Relaxed structures from a DFT study of Si on C's site at the C core of the 90° Shockley partial in SiC (F-43m)

They can include metastable forms and reference structures, such as a clean host or a free molecule. Learned potentials proposed many of the starting structures, and made any amorphous part.

The defect in the dipole's cell (C287Si289), relaxed in r2SCAN:
576
Lattice="15.0888 -15.1411 0.0158 16.9147 15.1411 -0.0209 0 0 12.3218" pbc="T T T"
Si 17.464 -12.283 0.012
C 12.068 -10.408 0.009
Si 13.848 -9.772 0.01
C 8.441 -7.871 0.016
Si 15.614 -7.25 0.006
C 15.649 -5.36 0.005
C 20.93 -5.383 0.006
Si 22.703 -4.795 0.023
Si 6.599 -4.688 0.011
Si 17.436 -4.732 0.003
C 22.759 -2.908 0.026
C 27.863 -2.944 0.018
C 6.524 -2.799 0.006
C 17.54 -2.843 0
Si 2.876 -2.191 0.011
Si 14.033 -2.197 0.002
C 2.619 -0.305 0.033
C 14.29 -0.315 0.003
Si 0.817 0.323 0.006
Si 6.051 0.363 0.016
C 27.333 2.15 0.028
C 16.264 2.211 -0.003
C 21.596 2.176 0.014
Si 18.059 2.845 -0.005
Si 29.085 2.831 0.008
Si 12.818 2.894 -0.001
C 18.144 4.736 0
C 12.864 4.759 0.005
Si 25.35 5.341 0.003
Si 14.626 5.373 0.002
Si 19.938 5.364 0.006
C 9.341 7.234 -0.002
C 14.636 7.25 0.007
C 19.961 7.261 0.002
Si 11.107 7.839 0.021
Si 16.399 7.887 0
Si 21.749 7.903 0.008
C 16.365 9.773 -0.003
C 21.728 9.801 -0.004
Si 12.837 10.334 0.012
Si 18.127 10.412 -0.007
C 18.033 12.3 -0.013
Si 14.483 12.898 -0.012
Si 10.911 0.498 0.138
C 23.513 4.753 0.059
C 11.088 9.698 0.051
Si 24.536 -2.379 0.2
Si 23.386 2.85 0.261
C 25.085 -0.573 0.665
Si 8.811 0.504 1.166
C 26.612 -0.525 1.332
C 9.41 -2.729 1.448
C 14.746 -10.403 1.549
C 20.033 -10.366 1.53
Si 11.134 -9.803 1.548
Si 16.512 -9.768 1.548
C 11.131 -7.885 1.545
C 16.496 -7.882 1.545
C 21.777 -7.884 1.538
Si 12.932 -7.252 1.546
Si 18.265 -7.249 1.544
C 12.967 -5.351 1.546
C 18.296 -5.367 1.543
C 7.549 -5.289 1.547
Si 20.07 -4.752 1.545
Si 9.367 -4.656 1.508
Si 14.774 -4.729 1.545
C 20.153 -2.867 1.539
C 14.879 -2.836 1.547
Si 11.337 -2.151 1.526
Si 16.696 -2.204 1.539
C 22.176 -0.38 1.487
C 16.93 -0.318 1.526
Si 18.751 0.314 1.5
Si 30.188 0.31 1.518
C 3.264 2.231 1.534
C 13.639 2.216 1.54
C 18.919 2.204 1.54
C 8.446 2.317 1.465
Si 26.268 2.726 1.544
Si 15.413 2.848 1.54
Si 4.985 2.905 1.516
Si 10.196 2.943 1.524
C 15.489 4.734 1.542
C 26.241 4.665 1.533
C 10.218 4.79 1.538
Si 6.698 5.4 1.507
Si 11.988 5.373 1.545
Si 17.266 5.37 1.54
C 17.287 7.261 1.541
Si 13.749 7.864 1.55
Si 19.066 7.898 1.541
C 19.039 9.793 1.536
Si 15.466 10.391 1.54
Si 20.818 10.44 1.536
C 15.379 12.276 1.53
Si 17.115 12.931 1.526
C 16.897 14.821 1.522
C 13.079 -12.936 1.558
Si 14.831 -12.293 1.556
Si 23.548 -7.301 1.551
Si 7.541 -7.22 1.559
C 23.546 -5.454 1.56
Si 25.303 -4.867 1.635
C 3.825 -2.806 1.556
Si 26.984 -2.358 1.567
Si 21.929 -2.272 1.554
Si 5.611 -2.14 1.568
C 5.338 -0.254 1.613
C 11.753 -0.301 1.589
Si 3.483 0.346 1.564
Si 13.496 0.326 1.558
Si 20.733 2.816 1.557
C 20.827 4.725 1.55
Si 22.629 5.376 1.587
C 11.991 7.234 1.558
C 22.654 7.286 1.561
C 13.72 9.737 1.555
C 25.285 -3.035 1.736
C 24.368 2.104 1.714
Si 23.926 0.222 1.872
C 9.089 -0.277 2.893
Si 8.6 -2.102 3.021
C 29.286 -0.34 3.015
Si 21.339 0.271 3.017
Si 27.41 0.255 2.969
Si 7.578 2.947 3.014
C 7.58 4.8 3.042
C 15.726 -12.925 3.093
Si 17.472 -12.284 3.094
C 12.051 -10.423 3.086
C 17.4 -10.4 3.087
Si 13.837 -9.782 3.086
Si 19.153 -9.759 3.081
C 8.439 -7.881 3.094
C 13.825 -7.887 3.085
C 19.135 -7.887 3.082
Si 15.61 -7.255 3.084
Si 20.898 -7.274 3.08
Si 10.235 -7.23 3.082
C 15.647 -5.365 3.084
C 20.907 -5.417 3.085
C 10.256 -5.301 3.07
Si 22.674 -4.849 3.092
Si 12.081 -4.704 3.086
Si 17.434 -4.734 3.082
Si 6.65 -4.63 3.093
C 22.681 -3.022 3.089
C 27.861 -2.919 3.114
C 12.164 -2.806 3.095
C 17.536 -2.847 3.079
C 6.646 -2.664 3.092
Si 2.868 -2.192 3.089
Si 14.023 -2.192 3.09
Si 19.327 -2.222 3.076
C 2.628 -0.303 3.088
C 14.291 -0.31 3.111
C 19.544 -0.333 3.055
Si 0.829 0.325 3.073
Si 10.861 0.345 3.091
Si 16.096 0.323 3.086
C 11.009 2.234 3.059
C 16.264 2.211 3.081
C 21.637 2.163 3.099
C 27.244 2.158 3.06
C 5.824 2.353 3.068
Si 18.057 2.845 3.079
Si 29.037 2.816 3.06
Si 12.782 2.85 3.075
C 12.843 4.729 3.083
C 18.145 4.74 3.08
C 23.535 4.691 3.13
Si 25.347 5.329 3.083
Si 9.343 5.395 3.074
Si 14.613 5.359 3.082
Si 19.94 5.371 3.086
C 9.34 7.247 3.083
C 14.629 7.239 3.087
C 19.968 7.276 3.082
Si 11.112 7.833 3.107
Si 16.393 7.883 3.081
Si 21.761 7.928 3.09
C 11.1 9.681 3.139
C 16.361 9.77 3.079
C 21.757 9.845 3.079
Si 12.834 10.344 3.102
Si 18.124 10.411 3.075
C 18.029 12.299 3.067
Si 14.473 12.911 3.061
Si 6.015 0.503 3.215
Si 23.522 2.759 3.217
Si 24.365 -2.36 3.274
C 23.85 -0.522 3.734
Si 8.105 0.511 4.25
C 22.305 -0.503 4.402
C 8.436 2.32 4.549
C 13.042 -12.939 4.622
Si 14.813 -12.3 4.627
C 14.737 -10.409 4.628
C 20.032 -10.362 4.63
Si 11.149 -9.782 4.627
Si 16.507 -9.773 4.627
C 11.139 -7.873 4.621
C 16.49 -7.886 4.625
C 21.78 -7.881 4.621
Si 18.261 -7.254 4.622
Si 23.55 -7.287 4.638
Si 7.54 -7.227 4.635
Si 12.936 -7.248 4.624
C 12.972 -5.352 4.621
C 18.29 -5.375 4.623
C 23.548 -5.432 4.645
C 7.547 -5.296 4.631
Si 20.063 -4.767 4.623
Si 9.364 -4.662 4.622
Si 14.776 -4.73 4.623
C 20.138 -2.892 4.62
C 3.806 -2.822 4.624
C 14.885 -2.841 4.623
C 9.402 -2.734 4.618
Si 21.91 -2.33 4.611
Si 26.966 -2.28 4.637
Si 16.698 -2.205 4.62
Si 5.576 -2.14 4.628
C 26.739 -0.386 4.553
C 16.934 -0.319 4.619
Si 3.422 0.339 4.647
Si 13.429 0.337 4.647
Si 18.735 0.317 4.601
Si 30.158 0.308 4.573
C 3.261 2.232 4.622
C 13.623 2.218 4.62
C 18.928 2.208 4.614
Si 15.404 2.845 4.616
Si 20.752 2.826 4.617
Si 26.338 2.804 4.632
Si 4.983 2.912 4.62
Si 10.191 2.898 4.598
C 15.484 4.732 4.621
C 20.826 4.729 4.624
C 26.277 4.711 4.618
C 10.214 4.763 4.609
Si 6.701 5.4 4.593
Si 11.983 5.362 4.627
Si 17.262 5.369 4.618
Si 22.635 5.354 4.645
C 11.99 7.225 4.641
C 17.284 7.259 4.62
C 22.656 7.272 4.628
Si 13.749 7.86 4.63
Si 19.061 7.896 4.619
C 13.722 9.733 4.633
C 19.034 9.788 4.614
Si 15.465 10.394 4.619
Si 20.81 10.435 4.614
C 15.375 12.284 4.607
Si 17.114 12.933 4.604
C 16.893 14.826 4.586
Si 25.307 -4.836 4.687
C 25.285 -2.984 4.745
Si 11.294 -2.155 4.65
C 5.165 -0.279 4.682
C 11.57 -0.271 4.694
C 24.555 2.142 4.738
Si 24.991 0.255 4.956
C 7.825 -0.283 5.96
Si 21.509 0.261 6.045
C 10.271 -5.326 6.15
Si 8.32 -2.135 6.092
C 19.629 -0.337 6.101
C 29.366 -0.341 6.129
Si 16.085 0.322 6.15
Si 27.571 0.26 6.087
C 21.667 2.163 6.127
C 5.875 2.258 6.144
Si 18.049 2.846 6.145
Si 7.588 2.934 6.102
C 7.579 4.789 6.128
Si 9.345 5.383 6.147
C 18.034 12.302 6.147
Si 14.475 12.905 6.147
C 15.72 -12.925 6.166
Si 17.466 -12.283 6.17
C 12.055 -10.415 6.169
C 17.399 -10.395 6.167
Si 13.839 -9.778 6.169
Si 19.151 -9.741 6.162
C 8.44 -7.877 6.175
C 13.825 -7.882 6.166
C 19.14 -7.868 6.163
Si 15.61 -7.253 6.166
Si 20.909 -7.255 6.161
Si 10.24 -7.239 6.163
C 15.646 -5.363 6.165
C 20.931 -5.381 6.167
Si 22.704 -4.789 6.183
Si 6.598 -4.687 6.17
Si 12.09 -4.715 6.161
Si 17.434 -4.734 6.163
C 22.758 -2.903 6.185
C 27.851 -2.924 6.173
C 6.525 -2.798 6.166
C 12.194 -2.824 6.16
C 17.539 -2.844 6.161
Si 2.876 -2.189 6.173
Si 14.032 -2.199 6.162
Si 19.337 -2.22 6.152
C 2.619 -0.304 6.193
C 14.288 -0.316 6.163
Si 0.816 0.324 6.165
Si 6.052 0.364 6.177
C 16.257 2.21 6.154
C 27.268 2.156 6.164
C 11.065 2.343 6.153
Si 23.53 2.76 6.19
Si 29.048 2.828 6.152
Si 12.816 2.894 6.161
C 18.139 4.738 6.157
C 23.537 4.694 6.179
C 12.864 4.758 6.167
Si 25.346 5.334 6.161
Si 14.625 5.373 6.164
Si 19.933 5.368 6.157
C 9.342 7.237 6.158
C 14.637 7.249 6.168
C 19.958 7.265 6.159
Si 11.107 7.843 6.181
Si 16.398 7.888 6.162
Si 21.745 7.909 6.159
C 11.087 9.704 6.21
C 16.365 9.774 6.159
C 21.726 9.805 6.153
Si 12.832 10.347 6.169
Si 18.127 10.414 6.155
Si 24.53 -2.33 6.334
Si 10.91 0.498 6.298
C 25.064 -0.507 6.77
Si 8.811 0.505 7.327
C 26.599 -0.501 7.486
C 9.41 -2.729 7.608
C 22.173 -0.382 7.646
C 8.446 2.317 7.627
C 13.078 -12.935 7.694
Si 14.831 -12.293 7.704
C 14.746 -10.403 7.707
C 20.033 -10.366 7.691
Si 11.135 -9.802 7.712
Si 16.512 -9.768 7.707
C 11.131 -7.884 7.707
C 16.495 -7.882 7.705
C 21.777 -7.884 7.698
Si 12.932 -7.252 7.708
Si 23.548 -7.3 7.711
Si 7.541 -7.219 7.715
Si 18.265 -7.249 7.704
C 23.545 -5.453 7.72
C 12.968 -5.351 7.707
C 18.294 -5.368 7.703
C 7.549 -5.288 7.706
Si 20.069 -4.754 7.706
Si 9.367 -4.656 7.667
Si 14.774 -4.729 7.706
C 20.15 -2.869 7.7
C 3.825 -2.806 7.716
C 14.879 -2.837 7.708
Si 21.926 -2.276 7.715
Si 26.972 -2.34 7.721
Si 11.337 -2.151 7.686
Si 16.695 -2.204 7.699
Si 5.611 -2.14 7.729
C 11.753 -0.301 7.749
C 16.929 -0.318 7.685
Si 3.483 0.347 7.724
Si 13.496 0.326 7.719
Si 18.749 0.313 7.654
Si 30.185 0.31 7.672
C 3.265 2.231 7.693
C 13.639 2.216 7.701
C 18.918 2.204 7.672
Si 26.267 2.73 7.71
Si 15.413 2.848 7.7
Si 20.731 2.817 7.66
Si 4.985 2.905 7.677
Si 10.197 2.944 7.686
C 15.489 4.734 7.703
C 20.827 4.725 7.69
C 26.242 4.668 7.698
C 10.218 4.791 7.699
Si 6.698 5.401 7.668
Si 11.988 5.374 7.706
Si 17.266 5.37 7.7
Si 22.63 5.377 7.699
C 11.99 7.236 7.718
C 17.287 7.261 7.702
C 22.655 7.285 7.695
Si 13.749 7.865 7.708
Si 19.066 7.898 7.7
C 13.72 9.739 7.709
C 19.04 9.793 7.697
Si 15.466 10.392 7.698
Si 20.819 10.44 7.695
C 15.377 12.277 7.685
Si 17.114 12.931 7.685
C 16.895 14.822 7.679
Si 25.297 -4.853 7.785
C 5.338 -0.254 7.774
C 24.354 2.112 7.752
C 25.271 -3.012 7.873
Si 23.924 0.227 8.027
C 9.09 -0.276 9.054
Si 27.424 0.251 9.133
Si 23.36 2.858 9.143
C 15.724 -12.925 9.248
C 12.065 -10.415 9.246
C 17.399 -10.401 9.247
Si 13.846 -9.776 9.246
Si 19.152 -9.76 9.241
C 13.83 -7.881 9.246
C 19.133 -7.889 9.243
Si 15.613 -7.253 9.245
Si 20.895 -7.278 9.241
Si 10.239 -7.221 9.243
C 15.649 -5.363 9.244
C 20.901 -5.423 9.246
C 10.258 -5.295 9.23
Si 12.083 -4.7 9.247
Si 17.435 -4.733 9.243
C 22.668 -3.041 9.249
C 17.537 -2.846 9.24
Si 2.868 -2.194 9.25
Si 19.326 -2.222 9.237
Si 8.6 -2.102 9.181
C 2.627 -0.304 9.248
C 19.541 -0.332 9.214
C 29.294 -0.343 9.173
Si 0.828 0.324 9.231
Si 16.098 0.323 9.245
Si 21.332 0.275 9.166
C 11.01 2.234 9.22
C 16.271 2.211 9.237
C 21.56 2.176 9.208
C 27.309 2.159 9.191
C 5.822 2.353 9.229
Si 18.067 2.843 9.229
Si 29.075 2.822 9.203
Si 7.577 2.946 9.175
Si 12.784 2.851 9.236
C 12.844 4.73 9.244
C 18.15 4.737 9.237
C 7.58 4.8 9.203
C 23.51 4.753 9.248
Si 25.352 5.341 9.24
Si 9.342 5.395 9.234
Si 14.615 5.359 9.243
Si 19.945 5.367 9.237
C 9.339 7.247 9.243
C 14.629 7.239 9.246
C 19.972 7.272 9.239
Si 16.395 7.882 9.242
Si 21.765 7.92 9.242
C 16.362 9.769 9.239
C 21.76 9.84 9.235
Si 18.124 10.409 9.235
C 18.028 12.298 9.226
Si 14.475 12.909 9.218
Si 17.471 -12.284 9.253
C 8.44 -7.872 9.254
Si 22.667 -4.861 9.253
Si 6.651 -4.63 9.253
C 27.864 -2.927 9.258
C 12.165 -2.803 9.256
C 6.646 -2.664 9.252
Si 14.024 -2.191 9.251
C 14.292 -0.309 9.272
Si 10.861 0.345 9.251
Si 11.109 7.837 9.264
C 11.096 9.688 9.291
Si 12.835 10.341 9.253
Si 24.356 -2.392 9.417
Si 6.014 0.503 9.376
C 23.857 -0.576 9.87
Si 8.105 0.51 10.411
C 22.313 -0.499 10.552
C 26.802 -0.451 10.722
Si 30.165 0.306 10.735
C 8.436 2.32 10.71
C 16.898 14.824 10.746
C 13.056 -12.939 10.782
Si 14.822 -12.299 10.788
C 14.742 -10.407 10.789
C 20.031 -10.363 10.791
Si 16.51 -9.772 10.788
Si 11.178 -9.742 10.788
C 16.493 -7.885 10.786
C 21.779 -7.883 10.782
C 11.158 -7.845 10.782
Si 18.262 -7.253 10.783
Si 23.548 -7.291 10.799
Si 7.541 -7.223 10.796
Si 12.947 -7.233 10.785
C 18.29 -5.374 10.785
C 23.547 -5.438 10.807
C 7.548 -5.294 10.793
C 12.979 -5.342 10.782
Si 20.063 -4.767 10.784
Si 25.307 -4.845 10.848
Si 9.365 -4.658 10.783
Si 14.78 -4.724 10.784
C 20.139 -2.891 10.782
C 3.807 -2.826 10.784
C 14.888 -2.838 10.784
C 9.402 -2.732 10.779
Si 21.912 -2.329 10.77
Si 26.994 -2.322 10.798
Si 11.295 -2.153 10.811
Si 16.699 -2.203 10.781
Si 5.575 -2.141 10.789
C 5.164 -0.28 10.843
C 16.935 -0.318 10.781
Si 3.421 0.338 10.807
Si 13.432 0.338 10.808
Si 18.736 0.318 10.762
C 3.257 2.231 10.783
C 13.628 2.218 10.781
C 18.925 2.208 10.776
Si 15.412 2.845 10.777
Si 20.741 2.833 10.779
Si 4.98 2.91 10.781
Si 10.191 2.898 10.758
Si 26.548 2.882 10.782
C 15.488 4.732 10.782
C 20.825 4.731 10.785
C 10.214 4.763 10.769
C 26.323 4.774 10.777
Si 6.699 5.398 10.754
Si 11.982 5.363 10.787
Si 17.268 5.366 10.779
Si 22.628 5.362 10.807
C 11.989 7.227 10.8
C 17.287 7.256 10.781
C 22.657 7.277 10.79
Si 13.749 7.858 10.789
Si 19.066 7.892 10.78
C 13.721 9.73 10.79
C 19.036 9.784 10.775
Si 15.465 10.392 10.778
Si 20.813 10.429 10.774
C 15.376 12.281 10.765
Si 17.115 12.932 10.764
C 25.29 -2.993 10.905
C 11.572 -0.27 10.855
Si 24.5 2.119 10.876
Si 25.063 0.015 11.156
C 7.825 -0.283 12.121
Si 21.508 0.27 12.214
C 15.717 -12.925 12.333
C 17.399 -10.395 12.329
Si 19.151 -9.742 12.323
C 13.83 -7.877 12.328
C 19.139 -7.868 12.324
Si 20.908 -7.256 12.323
Si 10.243 -7.232 12.324
C 10.273 -5.321 12.311
Si 12.092 -4.711 12.322
C 12.195 -2.821 12.322
Si 19.338 -2.218 12.314
Si 8.32 -2.135 12.254
C 19.63 -0.334 12.263
C 29.382 -0.348 12.295
Si 27.595 0.247 12.256
Si 16.087 0.322 12.312
C 5.874 2.257 12.305
C 11.066 2.343 12.314
Si 7.587 2.933 12.262
C 7.578 4.788 12.289
Si 9.344 5.381 12.309
